{"compound": "rocksalt GaAs", "measured": "GaAs (F-43m): formation enthalpy -17 kcal/mol (298 K)", "method": "DFT-r2SCAN", "heat of formation [eV per atom]": -0.04}